Simulation summary

- superlattice of alternating rutile TiO2 and ZrO2 layers in the (100) orientation, 1 and 1 cation planes in turn, stress-free, space group Cmc21, the ideal rutile cell's axes: LDA (remark: not checked against measurements; the cell is polar, so this may be a frozen ferroelectric's response; undoped rutile TiO2 comes out much too soft) ionic polarisation using formal charges 21.0 μC/cm2
- perovskite-phase CaTiO3, (001) film at +2% biaxial strain, space group Pmn21, pseudocubic axes a ≤ b: r2SCAN+rVV10 (remark: not checked against measurements; the cell is polar, so this may be a frozen ferroelectric's response) ionic polarisation using formal charges 19.1 μC/cm2
- perovskite BaTiO3, (001) film at 0% biaxial strain, space group R3m, pseudocubic axes a ≤ b: r2SCAN+rVV10 (remark: not checked against measurements; the cell is polar, so this may be a frozen ferroelectric's response) ionic polarisation using formal charges 23.3 μC/cm2
- BaTiO3 perovskite with 1 Ca on Ti sites and 1 oxygen vacancy per 8 f.u., most stable configuration found, fully relaxed, P1 symmetry, pseudocubic a ≤ b ≤ c: r2SCAN+rVV10 (remark: not checked against measurements; a lower form of the perovskite cell exists; functionals give different space groups; the cell is polar, so this may be a frozen ferroelectric's response; includes local shifts around the defects) ionic polarisation using formal charges 9.9 μC/cm2
- rutile-type TiO2 with 1 substitutional Be on the Ti sublattice and 1 vacancy on the O sublattice per 8-formula-unit cell, most stable of the configurations tested, unstressed P1 structure, axes as in ideal rutile with a ≤ b: LDA (remark: not checked against measurements; the cell is polar, so this may be a frozen ferroelectric's response; undoped rutile TiO2 comes out much too soft; includes local shifts around the defects) ionic polarisation using formal charges 21.5 μC/cm2
- Y/Al co-doped SrTiO3 perovskite (2 Y replacing Sr and 2 Al replacing Ti per 8 f.u.), one SQS realization, zero-stress geometry, s.g. P1, a ≤ b ≤ c in pseudocubic notation: LDA (remark: not checked against measurements; the cell is polar, so this may be a frozen ferroelectric's response; omits the quantum motion that keeps real SrTiO3 non-polar; includes local shifts around the defects) ionic polarisation using formal charges 12.2 μC/cm2
- Hf-doped BaTiO3 perovskite (5 Hf replacing Ti per 8 f.u.), one quasi-random cell, stress-free, space group Amm2, pseudocubic axes a ≤ b ≤ c: r2SCAN+rVV10 (remark: not checked against measurements; the cell is polar, so this may be a frozen ferroelectric's response; includes local shifts around the defects) ionic polarisation using formal charges 9.2 μC/cm2
- Ca-doped BaTiO3 perovskite (2 Ca replacing Ba per 8 f.u.), unstressed P4mm structure, one quasi-random configuration, a ≤ b ≤ c in pseudocubic notation: LDA (remark: not checked against measurements; the perovskite cell's tilts and polarity may come from its cation order; the cell is polar, so this may be a frozen ferroelectric's response; includes local shifts around the defects) ionic polarisation using formal charges 25.6 μC/cm2
- perovskite-phase PbTiO3, (001)-oriented film under -3% biaxial strain, space group P4mm, pseudocubic setting with a ≤ b: r2SCAN+rVV10 (remark: not checked against measurements; functionals give different forms of the perovskite cell; the cell is polar, so this may be a frozen ferroelectric's response) ionic polarisation using formal charges 63.8 μC/cm2
- RP-type layered perovskite Sr5Ti4O13, (001) film at +3% biaxial strain, space group Cmc21, the ideal Ruddlesden-Popper cell's axes a ≤ b: LDA (remark: not checked against measurements; the cell is polar, so this may be a frozen ferroelectric's response) ionic polarisation using formal charges 23.4 μC/cm2
- rutile TiO2, (100) film strained 50% of the way to the lattice of RuO2, space group Pnn2, the ideal rutile cell's axes: LDA (remark: not checked against measurements; functionals disagree on how polar it is; the cell is polar, so this may be a frozen ferroelectric's response; undoped rutile TiO2 comes out much too soft) ionic polarisation using formal charges 9.0 μC/cm2
- perovskite SrTiO3 with 3 Ba for Sr in 4 formula units, lowest arrangement found, (110) film clamped to the lattice of SrRuO3, space group Pmm2, pseudocubic axes a ≤ b: r2SCAN+rVV10 (remark: not checked against measurements; for one orientation of the dopants; the cell is polar, so this may be a frozen ferroelectric's response; omits the quantum motion that keeps real SrTiO3 non-polar; includes local shifts around the defects) ionic polarisation using formal charges 19.1 μC/cm2
- Ca-doped SrTiO3 perovskite (4 Ca replacing Sr per 8 f.u.), one special quasirandom structure, (001) film biaxially strained by +1%, Pm phase, pseudocubic a ≤ b: PBEsol (remark: not checked against measurements; the perovskite cell's tilts and polarity may come from its cation order; for one orientation of the dopants; the cell is polar, so this may be a frozen ferroelectric's response; omits the quantum motion that keeps real SrTiO3 non-polar; includes local shifts around the defects) ionic polarisation using formal charges 31.8 μC/cm2